r²SCAN run on MgSiO3 (magnesium metasilicate) [P6_3/mmc, No. 194] finished: incompressibility = 195 GPa [expt.: MgSiO3 (perovskite, Pnma): bulk modulus 260 GPa (isothermal, pressure derivative assumed 4.0, static compression)]